- TiPtSi2 (Pmn21), (100) surface, 4.0 Å film: DFT-PBE average nearest-neighbor distance 2.469 Å, extent of the slab's atomic coordinates along the surface normal 2.296 Å, shortest interatomic distance 2.437 Å